Calculated properties

crystal & system & functional & remark & result \\
\hline
amorphous SiO2 with 4.1 OH per nm² & reaction O-[C5H13O2Si]* + MoCl5 → O-MoCl4* + [C5H13O2Si]Cl at a full inhibitor layer of trimethoxy(propyl)silane (bound by Si(nPr)(OMe)3 + H* → SiC5H13O2* + CH4O; 2.8 per nm²), less one molecule per cell,, 1.45 nm² cell & r2SCAN+rVV10 & one patch of a glass that a learned potential made; the slab has a lower form & reacting Si-Cl distance at the transition state 2.43 Å; reacting Mo-O distance at the transition state 2.23 Å; reacting Si-O distance at the transition state 2.01 Å; reacting Mo-Cl distance at the transition state 2.39 Å \\
amorphous Ta₂O₅ with 4.7 OH/nm² & reaction O-[C4H12NSi]* + HfCl4 → O-HfCl3* + [C4H12NSi]Cl at a full inhibitor layer of bis(dimethylamino)dimethylsilane (bound by SiMe2(NMe2)2 + H* → SiC4H12N* + C2H7N; 3.1 per nm²), less one molecule per cell,, 1.27 nm² surface unit cell & r2SCAN+rVV10 & one patch of a glass that a learned potential made; the slab has a lower form & reacting Si-Cl distance at the transition state 2.57 Å; reacting Hf-O distance at the transition state 2.10 Å; reacting Si-O distance at the transition state 2.21 Å; reacting Hf-Cl distance at the transition state 2.46 Å \\
amorphous HfO₂ with 6.7 OH/nm² & reaction O-[C3H9Si]* + HfCl4 → O-HfCl3* + [C3H9Si]Cl at a full inhibitor layer of (dimethylamino)trimethylsilane (bound by SiMe3(NMe2) + H* → SiC3H9* + C2H7N; 2.5 per nm²), 1.19 nm² surface unit cell & r2SCAN+rVV10 & one patch of a glass that a learned potential made & reacting Si-Cl distance at the transition state 2.54 Å; reacting Hf-O distance at the transition state 2.03 Å; reacting Si-O distance at the transition state 2.32 Å; reacting Hf-Cl distance at the transition state 2.48 Å \\